HSE run on tetragonal TaTi2Ru3 (P4/mmm) finished: density of states within about 0.2 eV of the Fermi level = 0.273 states/eV per atom
HSE run on Sn2Si3 (Imm2), on the lattice of Ge2Si3 finished: density of states within about 0.2 eV of the Fermi level = 0.054 states/eV per atom
optPBE-vdW run on tetragonal ScNi2Si2 (I4/mmm) finished: density of states within about 0.2 eV of the Fermi level = 0.701 states/eV per atom
BEEF-vdW run on tetragonal MgLa4Ga (P4/mmm) (remark: doubtful) finished: density of states within about 0.2 eV of the Fermi level = 1.448 states/eV per atom
r2SCAN+SOC run on tetragonal Nb4VRu (P4/mmm) finished: density of states within about 0.2 eV of the Fermi level = 0.880 states/eV per atom
optB86b-vdW run on tetragonal TiPt3In2 (P4/mmm) finished: density of states within about 0.2 eV of the Fermi level = 0.372 states/eV per atom
HSE run on alpha-Ti (P63/mmc), -0.8% uniaxial strain along [1-100] finished: density of states within about 0.2 eV of the Fermi level = 0.550 states/eV per atom, mean Fermi velocity = 4.282 10⁵ m/s
SCAN+rVV10 run on Ti2PtAgAl2 (P-6m2) finished: density of states within about 0.2 eV of the Fermi level = 0.773 states/eV per atom
GGA-PBEsol run on Pd5SiAs (P4/mmm) finished: density of states within about 0.2 eV of the Fermi level = 0.443 states/eV per atom, shear modulus (Hill average) = 52.18 GPa, Young's modulus (Hill average) = 143.2 GPa, elastic constant C11 = 234.6 GPa, elastic constant C12 = 170.6 GPa, elastic constant C13 = 158.7 GPa
HSE run on cubic CoW (Pm-3m) (remark: not the ground state) finished: density of states within about 0.2 eV of the Fermi level = 0.440 states/eV per atom, spin polarisation near the Fermi level = 1.39 %, largest spin moment on one atom = 2.021 μB
EV93 run on orthorhombic Au2CdGeSe2Te2 (Fmm2) finished: density of states within about 0.2 eV of the Fermi level = 0.057 states/eV per atom
r²SCAN run on tetragonal IrRh2Ga3 (P4/mmm) finished: density of states within about 0.2 eV of the Fermi level = 0.367 states/eV per atom, Drude plasma energy (mean over directions) = 4.711 eV, Drude plasma energy (in the basal plane) = 4.782 eV, Drude plasma energy (along c) = 4.564 eV, resistivity times mean free path, ρλ (mean over directions) = 17.86 10⁻¹⁶ Ω m², resistivity times mean free path, ρλ (in the basal plane) = 16.99 10⁻¹⁶ Ω m²
HSEsol run on tetragonal CrAg8 (I4/mmm) finished: density of states within about 0.2 eV of the Fermi level = 0.230 states/eV per atom, spin polarisation near the Fermi level = -12.40 %, largest spin moment on one atom = 4.216 μB
DFT-LDA run on trigonal Co2AlSi2 (P-3m1), (10-10) in-plane biaxial strain of -0.75% finished: density of states within about 0.2 eV of the Fermi level = 0.289 states/eV per atom
HSE run on tetragonal Mg2ZrCu (I4/mmm) finished: density of states within about 0.2 eV of the Fermi level = 0.328 states/eV per atom
r²SCAN run on tetragonal Hf2PdIn (P4/mmm) finished: density of states within about 0.2 eV of the Fermi level = 0.716 states/eV per atom, mean Fermi velocity = 4.091 10⁵ m/s, Drude plasma energy (mean over directions) = 4.560 eV, Drude plasma energy (in the basal plane) = 4.439 eV, Drude plasma energy (along c) = 4.793 eV, resistivity times mean free path, ρλ (mean over directions) = 12.30 10⁻¹⁶ Ω m²